Calculated properties

Task: estimate the HISS + one-dimensional multiphonon theory with HSE06 coupling result for an interstitial Mo atom (Mo$_{i}$) in gallium nitride (net spin 2 μB at charge +4 and 3 μB at charge +3, in a metastable form at charge +4) (remark: an unsure charge correction; the carrier changes its orbital on the way; from an extrapolated curve; the repulsion is overstated; such values missed their lab check badly, and real capture can be far faster).
Answer: direct multiphonon-emission cross section for valence-band hole capture at 300 K, q = +3 2.5e-22 cm²

Q: What does r2SCAN on r2SCAN+rVV10 geometries give for the reaction Al-O + H2O → Al-OH + H-O of one molecule with one Al-O bond in amorphous Al3O3N (at one 1.77 Å bond picked for a low product, with the attacked Al bonded to 3 O and 1 N, and the leaving O to 3 Al at angles of 92° and 134° to the bond) (remark: the same calculation in r2SCAN+rVV10 missed its lab check on reaction energies; a learned potential made the glass; other bonds change too; the search is unsure in glasses with a metal; the molecule splits at another bond first)?
A: The reaction energy ΔE referenced to the isolated molecule and the bare glass, negative if favorable is -0.79 eV.

Task: estimate the HSE06 hybrid DFT result for an interstitial F atom (F$_{i}$) in quartz (silica) (space group P3$_2$21) (in its lowest form at each charge) (remark: not checked against measurements).
Answer: trap level E$_t$ − E$_v$ (0/−) 2.06 eV, d(E$_T$ − E$_V$)/dp, 0/-1 level 15 meV/GPa and pressure coefficient of the depth of the (0/-1) charge transition level below the conduction band edge 90 meV/GPa

Q: What does RPBE//r2SCAN+rVV10 give for the reaction 1/2 H2(g) → H(surface) on initially bare amorphous-phase InGaZnO$_4$ after a surface uptake of 12.0 × 10¹⁴ H atoms/cm² (1.16 nm² cell) (remark: not checked against measurements; a rebuilt layer, which a real surface needn't reach; one patch of a glass that a learned potential made)?
A: The ΔE$_r$ averaged over coverage from 0 to this value is -0.29 eV and the mean differential reaction energy over the coverage step from 6.9 per nm² to this coverage is -0.13 eV.

Q: What does transition-state theory on rev-vdW-DF2//r2SCAN+rVV10 (no better than guessing on published processes) give for the initial uptake of trimethylaluminium after the inhibitor acetic acid (100 Pa; a layer with a one-molecule gap in each cell wherever it stays) on pair of bare Cu(111) and, as its reference, amorphous SiO$_2$ with 4.1 OH/nm² (precursor at 10 Pa) (remark: this method missed its lab check on sticking probabilities; first steps on ideal surfaces, not a film's selectivity; one patch of a glass that a learned potential made; the slab has a lower form; this approach missed its lab check on selectivity; uptake on Cu(111) is rough; uptake on SiO2 may be too low)?
A: The log10 of the uptake selectivity for Cu(111) over SiO$_2$ (ratio of rates) at 150 °C is -1.9.

Task: estimate the CCSD(T)//PBE0-D3(BJ) result for the gas-phase reaction MoCl(OH)4 → MoCl(OH)3 + OH (remark: not checked against measurements).
Answer: bond dissociation energy at 298 K (as an enthalpy) 310.1 kJ mol⁻¹

Task: estimate the rev-vdW-DF2 result for the V_W vacancy in freestanding 1L-WS$_2$ (2H phase) at biaxial strain ε = +4% (tensile) (remark: such values missed their lab check).
Answer: trap level E$_t$ − E$_v$ (0/−) 0.64 eV, trap depth E$_c$ − E$_t$ (0/−) 0.37 eV, vacuum-referenced (0/-1) charge transition level -5.10 eV, trap level E$_t$ − E$_v$ (−/2−) 1.53 eV, trap depth E$_c$ − E$_t$ (−/2−) -0.52 eV and vacuum-referenced (-1/-2) charge transition level -4.21 eV

Q: What does r2SCAN+rVV10 give for (Gd,Si):HfO$_2$, tetragonal P42/nmc, 12.5% Gd plus 6.25% Si cation-site substitution with compensating vacancies on 3.12% of O sites (stress-free, one quasi-random Hf26Gd4Si2O62 cell) (remark: the tetragonal cell is distorted, and is tetragonal only on average)?
A: The mean Born charge of gadolinium is 4.00 e, the mean Born charge of hafnium is 5.17 e, the mean Born charge of silicon is 3.76 e and the mean Born charge of oxygen is -2.55 e.